Task: estimate the HISS result for K2TlPO4 [Imm2].
Answer: computed smallest direct gap 5.609 eV